At the WC level, C6 Ti2 V3 W1 in P-3m1 (in the Ta3WTi2C6 lattice) shows an average DOS within approximately ±0.4 eV of the Fermi level of 0.528 states/eV per atom.
At the hybrid DFT (HSE06) level, Fe2 Hf1 Pd9 in P4/mmm (biaxially strained by +1% in the (110) plane) shows an average DOS within approximately ±0.4 eV of the Fermi level of 0.319 states/eV per atom, a DOS spin polarization near E_F of -16.20 % and a maximum site-projected spin moment of 3.893 μ_B.
At the r2SCAN+rVV10 level, Ni1 Ta1 Te5 in Cmcm (remark: doubtful) shows an average DOS within approximately ±0.4 eV of the Fermi level of 0.302 states/eV per atom.
At the DFT (PBEsol) level, Ge3 Mo5 in I4/mcm (sheared by +0.75% between the [100] and [001] axes) shows an average DOS within approximately ±0.4 eV of the Fermi level of 0.674 states/eV per atom, an E(ε) − E(0) of 0.241 meV per atom and a shearing stress (τ) of 0.703 GPa.
At the DFT (PBEsol) level, MnPbSb2O8 in Cmmm (on the lattice of MnSnSb2O8) shows an average DOS within approximately ±0.4 eV of the Fermi level of 0.236 states/eV per atom, a DOS spin polarization near E_F of 6.33 % and a maximum site-projected spin moment of 2.699 μ_B.
According to DFT (r2SCAN), C1 Ge7 Si6 in R3m (at 4 gigapascals) has an average DOS within approximately ±0.4 eV of the Fermi level of 0.060 states/eV per atom.
According to DFT (PBEsol), Ag9 Al5 Ga1 in R3 (remark: doubtful) has an average DOS within approximately ±0.4 eV of the Fermi level of 0.266 states/eV per atom.
According to HISS, Fe5Co6In in Immm (+0.8% biaxial strain in the (001) plane) has an average DOS within approximately ±0.4 eV of the Fermi level of 0.170 states/eV per atom, a DOS spin polarization near E_F of 26.52 % and a maximum site-projected spin moment of 3.341 μ_B.
According to hybrid DFT (HSE06), Hf4CN2 in P1 has an average DOS within approximately ±0.4 eV of the Fermi level of 0.230 states/eV per atom.
At the DFT (r2SCAN) level, C3 Nb4 Zr1 in P63/mmc shows an average DOS within approximately ±0.4 eV of the Fermi level of 0.519 states/eV per atom.
According to optB88-vdW, Mo1 Nb2 Te16 V4 W1 in Amm2 has an average DOS within approximately ±0.4 eV of the Fermi level of 0.523 states/eV per atom, a DOS spin polarization near E_F of 0.00 % and a maximum site-projected spin moment of 1.132 μ_B.
At the DFT-LDA level, Nb1 Se1 Ta1 in I4mm shows an average DOS within approximately ±0.4 eV of the Fermi level of 0.613 states/eV per atom.
According to AM05, Pb1 Si5 in Fmm2 has an average DOS within approximately ±0.4 eV of the Fermi level of 0.122 states/eV per atom.
At the rMS-RPBEl level, Au4AlGa in Pmc21 shows an average DOS within approximately ±0.4 eV of the Fermi level of 0.225 states/eV per atom.
According to DFT (r2SCAN), Ge5Si10C in P3m1 (+2% biaxial strain in the (0001) plane) has an average DOS within approximately ±0.4 eV of the Fermi level of 0.057 states/eV per atom, an E(ε) − E(0) of 10.73 meV per atom and an avg. in-plane stress (+ = tension) of 4.223 GPa.
At the AM05 level, Co3 Ga2 Nb4 Ni3 in Pm shows an average DOS within approximately ±0.4 eV of the Fermi level of 1.181 states/eV per atom.
According to mBEEF, Mn1 O6 Ru1 Sr2 in P4/mcc has an average DOS within approximately ±0.4 eV of the Fermi level of 0.231 states/eV per atom, a DOS spin polarization near E_F of -35.15 % and a maximum site-projected spin moment of 2.858 μ_B.
According to PBEsol+SOC, Al3 Au8 Co1 Ti4 in P4/mmm (at 8 gigapascals) has an average DOS within approximately ±0.4 eV of the Fermi level of 0.828 states/eV per atom, a maximum site-projected spin moment of 1.515 μ_B and a magnitude of the largest atomic orbital magnetic moment of 0.092 μ_B.
At the DFT (PBEsol) level, Co1 Pd3 Ta8 in P4/mmm shows an average DOS within approximately ±0.4 eV of the Fermi level of 0.847 states/eV per atom.
According to MS-PBEl, Al3 Ga1 Nb4 Ru4 V4 in P-43m has an average DOS within approximately ±0.4 eV of the Fermi level of 0.210 states/eV per atom, a DOS spin polarization near E_F of -16.01 % and a maximum site-projected spin moment of 2.301 μ_B.
According to SG4, Re2 Te8 V1 W1 in Imm2 (remark: doubtful: the average over energy may be far from the value at the Fermi level itself, and can even change the other way) has an average DOS within approximately ±0.4 eV of the Fermi level of 0.610 states/eV per atom.
At the hybrid DFT (HSE06) level, Ni3 Pd8 Pt1 in P1 shows an average DOS within approximately ±0.4 eV of the Fermi level of 0.393 states/eV per atom, a DOS spin polarization near E_F of -36.29 % and a maximum site-projected spin moment of 1.469 μ_B.
According to rVV10, niobium disulfide in P63/mmc (-2% uniaxial deformation along [11-20]) has an average DOS within approximately ±0.4 eV of the Fermi level of 0.601 states/eV per atom, an E(ε) − E(0) of 3.605 meV per atom and an applied uniaxial stress (σ > 0 for tension) of -3.119 GPa.
According to DFT (PBEsol), Ni4 Pd3 Pt1 in Cm (FM spin arrangement) has an average DOS within approximately ±0.4 eV of the Fermi level of 1.452 states/eV per atom, a DOS spin polarization near E_F of -54.63 % and a maximum site-projected spin moment of 0.844 μ_B.
According to DFT (r2SCAN), Sc5S6 in C2/m has an average DOS within approximately ±0.4 eV of the Fermi level of 0.408 states/eV per atom.
According to DFT (r2SCAN), Ba1 Gd2 Se3 in C2/m (biaxially strained by +1.6% in the (100) plane) has an average DOS within approximately ±0.4 eV of the Fermi level of 0.611 states/eV per atom, a maximum site-projected spin moment of 7.113 μ_B, an E(ε) − E(0) of 4.555 meV per atom and an avg. in-plane stress (+ = tension) of 1.588 GPa.
At the DFT (PBEsol) level, Cd1 N2 V3 in P63/mmc shows an average DOS within approximately ±0.4 eV of the Fermi level of 0.651 states/eV per atom.
According to hybrid DFT (HSE06), Ge1 Sc2 Te1 in P63/mmc has an average DOS within approximately ±0.4 eV of the Fermi level of 0.135 states/eV per atom.
According to DFT (r2SCAN), La1 Si4 Y3 in Pm (Amm2-ordered, unlike-pair fraction 39%) has an average DOS within approximately ±0.4 eV of the Fermi level of 0.555 states/eV per atom.
According to TM, L12 Ni3In (ISPIN = 1) has an average DOS within approximately ±0.4 eV of the Fermi level of 1.251 states/eV per atom.
According to DFT (PBEsol), URh2Ge2 in I4/mmm has an average DOS within approximately ±0.4 eV of the Fermi level of 1.598 states/eV per atom and a maximum site-projected spin moment of 1.949 μ_B.
At the HSE06+D3(BJ) level, Ag2PF8 in C2/m shows an average DOS within approximately ±0.4 eV of the Fermi level of 0.170 states/eV per atom.